DFT results

We ran PBEsol on a (110) slab of γ-cuprous bromide (space group F-43m) (slab thickness = 4.0 Å) and found that its electron affinity is 3.23 eV.
When Al3BiGaSb3 (space group Pmm2) is calculated with PBE+D3(BJ), the mean electron mass is 0.12 electron masses.
When chalcopyrite ZGP is calculated with SevenNet-l3i5 (machine-learned potential), the energy of formation is -0.22 eV per atom. When it is measured, the formation enthalpy is -96.7 kJ/mol, or -0.251 eV/atom.
We ran PBEsol on a (11-20) slab of MnSb2Si (space group P3m1) (slab thickness = 8.1 Å) and found that its net moment is 0.75 μB per atom.
We ran r²SCAN on SnSi3 (space group P1) and found that its density of states within about 0.4 eV of the Fermi level is 0.117 states/eV per atom.
When the (101) surface of θ-Al2Cu (space group I4/mcm) (9.4 Å film) is calculated with vdW-DF-cx, the density of states within about 0.2 eV of the Fermi level is 0.377 states/eV per atom.
We ran PBE+D3(BJ) on BiSbSeTe2 (space group C2/m) and found that its lattice constant a is 19.83 Å, its lattice constant b is 4.243 Å, its lattice constant c is 7.358 Å, its density is 7.189 g/cm³, its mean distance to the nearest neighbour is 2.996 Å and its β of the conventional cell is 97.06 °.
When the (110) surface of Rh (space group Fm-3m) (4.0 Å film) is calculated with PBEsol, the mean distance to the nearest neighbour is 2.514 Å, the distance between the film's outermost nuclei is 2.461 Å and the shortest distance between two atoms is 2.460 Å.
We ran PBEsol on a (110) slab of chalcopyrite silver aluminum diselenide (slab thickness = 10.7 Å) and found that its electron affinity is 4.23 eV.
When Na2NbO6Sb (space group R3) is calculated with revPBE (remark: doubtful: it includes the strain energy of another functional's geometry), the energy of formation is -1.88 eV per atom.
We ran SevenNet-l3i5 (machine-learned potential) on a (11-20) slab of ordered InP0.5Sb0.5 (space group R-3m) (slab thickness = 6.0 Å) and found that its surface energy is 0.36 J/m².
We ran PBEsol on Zr substituting for Sc in rock-salt ScP (space group Fm-3m) (25% Zr) and found that its density of states within about 0.4 eV of the Fermi level is 0.222 states/eV per atom.